According to HSE06 hybrid DFT, a neutral vacancy on the N sublattice (VN) in C1 N1 Sc4 (P2/m) (24-atom supercell) has a density of states within about 0.4 eV of the Fermi energy of 0.576 states/eV per atom. According to HSE06 hybrid DFT, Ru1 Si1 U1 (Pnma) (remark: doubtful: the cells may be in different spin or electronic states, so their differences needn't come from the stated change) has a density of states within about 0.4 eV of the Fermi energy of 0.901 states/eV per atom. According to DFT (PBEsol), a neutral Ca vacancy in CaPt3B (Pm) (30-atom cell) has a density of states within about 0.4 eV of the Fermi energy of 0.380 states/eV per atom. At the SOGGA level, Pd replacing Pt (PdPt) (site 3 of 4) in In2 Pt9 W1 (P4/mmm) (1 out of 18) shows a density of states within about 0.4 eV of the Fermi energy of 0.516 states/eV per atom. At the DFT-LDA level, C3 O1 Ti4 (Cmmm) shows a density of states within about 0.4 eV of the Fermi energy of 0.329 states/eV per atom. At the r2SCAN meta-GGA level, Si substituting for Al (site 4 of 6) in Ru2NiAgAl6 (C2) (1 in 18) shows a density of states within about 0.4 eV of the Fermi energy of 0.258 states/eV per atom. At the BEEF-vdW level, a neutral vacancy on the La sublattice (VLa) in La1 Ni4 Zn2 (I4/mmm) (28-atom supercell) shows a density of states within about 0.4 eV of the Fermi energy of 1.006 states/eV per atom. According to r2SCAN meta-GGA, Co replacing Pd (CoPd) (12-fold site) in La3 Pd5 Si1 (C2/m) (1 out of 20) has a density of states within about 0.4 eV of the Fermi energy of 0.495 states/eV per atom, a spin polarisation of the electronic states near the Fermi level of -3.09 %, a total magnetic moment per cell of 1.591 Bohr magnetons and a highest spin magnetic moment among all atomic sites of 1.709 Bohr magnetons.